DFT results

- tetragonal copper dialuminide (CuAl$_2$) [I4/mcm], interstitial argon ($\mathrm{Ar_{i}}$) diffusion, at the highest saddle for diffusion in three dimensions, Ar next to 4 Al and 2 Cu, host Al displaced off the lattice sites: r²SCAN ħω of Ar (softer of two modes perpendicular to the path, fixed host) 27 meV, higher Ar vibrational frequency ħω normal to the jump path in a rigid host lattice 29 meV
- initially bare InP(110), after adsorbing 10.9 Cl per nm², removal of one surface atom as InCl3(g), 1.47 nm² cell: HSE06//r2SCAN+rVV10 (remark: not checked against measurements; a rebuilt layer, which a real surface needn't reach; an upper bound) removal energy at the easiest site found, with any ligands taken from the surface 1.48 eV
- pristine monoclinic HfO$_2$($\bar{1}$11) slab after adding 5.3 HF per nm² as adsorbate, 1.31 nm² cell: r2SCAN+rVV10 (remark: a rebuilt layer, which a real surface needn't reach) avg. Bader partial charge, added F on 1 Hf -0.76 e, d_F-Hf (avg.), added F bound to 1 Hf 1.992 Å
- Si-terminated tetragonal MoSi$_2$(112) with Ru substituted for one first-layer Si atom, Ru relaxes off the site: r2SCAN+rVV10 on rescaled rev-vdW-DF2 geometries (remark: the same calculation in rev-vdW-DF2 missed its lab check on pure metals) substitution energy E$_{sub}$ (Ru on the Si site, elemental solid reference states) 1.44 eV, energy of the impurity at this site relative to the same kind of site 4.4 Å deep (negative means more stable here) -1.27 eV
- Cu2O(100) with 5.6 bridging OH per nm² (a model of copper's native oxide), ethanol adsorbed, 1.43 nm² cell: transition-state theory on optB88-vdW//r2SCAN+rVV10 (remark: not checked against measurements) Arrhenius activation energy E$_a$,des for desorption of the intact molecule, T = 250 °C 0.66 eV, common logarithm of k$_{des}$ in s⁻¹ for the molecularly adsorbed species leaving intact at 150 °C 8.7, common logarithm of k$_{des}$ in s⁻¹ for the molecularly adsorbed species leaving intact at 250 °C 10.2, common logarithm of k$_{des}$ in s⁻¹ for the molecularly adsorbed species leaving intact at 350 °C 11.2, common logarithm of k$_{des}$ in s⁻¹ for the molecularly adsorbed species leaving intact at 450 °C 12.0
- amorphous HfSiO4, one N2 molecule, at one cell's lowest site, centred 2.97 Å from the nearest atom of the undisturbed glass, closest contact N to O 2.84 Å: r2SCAN on r2SCAN+rVV10 geometries (remark: not checked against measurements; a learned potential made the glass) incorporation energy E$_{inc}$ (free-gas reference, negative means bound) -0.04 eV
- isolated neutral Sc–Sn atom pair, lowest electronic state found, head-on collision, by centre-of-mass energy: scalar-relativistic LDA (remark: not checked against measurements) minimum internuclear distance at a collision energy of 1 eV 1.940 Å, minimum internuclear distance at a collision energy of 3 eV 1.841 Å, minimum internuclear distance at a collision energy of 10 eV 1.644 Å, minimum internuclear distance at a collision energy of 30 eV 1.407 Å, minimum internuclear distance at a collision energy of 100 eV 1.113 Å, minimum internuclear distance at a collision energy of 300 eV 0.842 Å
- Ir(111)-(2×2)-O (θ = 1/4, fcc sites), intact adsorbed CoCp(CO)2, coverage 0.98 per nm²: r2SCAN on r2SCAN+rVV10 geometries (remark: partly dissociated, with a bond stretched by over 18%; at best metastable, as a reacted form is lower; a bond of the surface opens) post-adsorption work function φ 5.18 eV
- low-density a-InGaZnO$_4$ model with ρ = 5.24 g·cm⁻³, Zn atom (bonded to 4 O; 3.91 Å from the defect) at interstitial H (charge -1; as H on metal; nearest metals Zn at 1.7 Å, Zn at 1.8 Å, Ga at 3.3 Å, In at 3.5 Å and In at 3.6 Å): LAK on r2SCAN geometries (remark: such values missed their lab check; a learned potential made the glass; usually not the lowest form at this charge; includes a lasting rearrangement of the glass) zinc-67 quadrupolar coupling C_Q -31.6 MHz
- an O vacancy near the interface of amorphous HfO2 on amorphous In3GaZn2O8, 1.2 Å into the amorphous In3GaZn2O8 from interface 1: TASK (remark: one site in one model; one charge is only metastable; the glass itself may hold the carrier; the defect moves or rebonds away from this site; a lower structure may be missing; the same calculation in HSE06 missed its lab check) E(+2/+1) − E$_V$, with E$_V$ of amorphous In$_3$GaZn$_2$O$_8$ 2.56 eV
- gas-phase dissociation NEt3 → CH3CH2N(CH2CH2)CH2CH3 + H, parent molecule: triethylamine: B2GP-PLYP-D3(BJ)//ωB97X-D3(BJ) (remark: not checked against measurements) 0 K bond dissociation energy 4.18 eV
- a-SiO$_2$ with an OH site density of 4.1 sites/nm², (cyclopentadienyl)tris(dimethylamido)hafnium adsorbed on a full inhibitor layer of HCOOH (bound by HCOOH + OH* → CHO2* + H2O; 4.1 per nm²), 1.45 nm² cell: r2SCAN+rVV10 (remark: not checked against measurements; one patch of a glass that a learned potential made; the slab has a lower form) E$_{ads}$ of the molecule (negative = bound) -0.67 eV